First-principles data

lithium magnesium arsenide Li2MgAs2 (C2/m, No. 12); r2SCAN+rVV10; computed band gap 0.00 eV
silver zinc gallium sulfide AgZn2GaS4 (Pmn21, No. 31); an optimally tuned hybrid with spin-orbit coupling; computed band gap 3.41 eV
intermetallic Cs2PtHg (P-3m1, No. 164); HSE06; computed band gap 0.00 eV
ScB3S6 (P-6); r2SCAN+rVV10; computed band gap 0.81 eV
BaCr2ReO6 (P6322); r2SCAN+U; computed band gap 2.09 eV
orthorhombic NbO(PO4) (Pnma); HSE06; computed band gap 3.76 eV
Th2OsS (Cmcm); r²SCAN; computed band gap 0.00 eV
Fe2Ni (I4/mmm); r²SCAN; computed band gap 0.00 eV
manganese gold oxide Mn2Au2O5 (C2/m, No. 12); r2SCAN+U; computed band gap 0.00 eV
SOCl2 (P21/c); HSE06+D3; computed band gap 5.12 eV
AgAlO3 (Pmma); r²SCAN; computed band gap 0.74 eV
nickel chromium selenide Ni2Cr2Se5 (I4/mmm, No. 139); r2SCAN+rVV10; computed band gap 0.00 eV